- reaction Ru(chd)(CO)3* → Ru(CO)3* + chd* on Ru(10-15) precovered with 5.9 O per nm², 1.69 nm² cell, chd: 1,3-cyclohexadiene: RPBE//rev-vdW-DF2 (remark: a ligand is bound by another atom than usual; the layer rearranges into a higher form than its reference, and a lower one may exist; an adsorbed state may be short-lived; the barrier may be far too high, as the path may not begin at the reactant's lowest pose; the search may have missed a lower arrangement of the layer; DFT didn't follow the whole path; the reactant is unbound in this method, so this means little) activation energy from the adsorbed reactant 1.29 eV
- reaction Rh(hfac)* → Rh* + hfac* on Rh(100), hfac: hexafluoroacetylacetonate: optB88-vdW//rev-vdW-DF2 (remark: the same calculation in rev-vdW-DF2 missed its lab check; a bond is so stretched that an adsorbate may be little more than its pieces) activation energy from the adsorbed reactant 0.32 eV
- Co(CH2CHCH2)(CO)3* → Co(CO)3* + CH2CHCH2* step on Si-terminated CoSi2(111) already holding 5.4 CH3* per nm², slab area 1.49 × 10⁻¹⁴ cm² per cell: RPBE//rev-vdW-DF2 (remark: the surface itself rearranges; the barrier may be far too high, as the path may not begin at the reactant's lowest pose; a lower path may have been missed; the reactant is unbound in this method, so this means little) activation energy from the adsorbed reactant 1.37 eV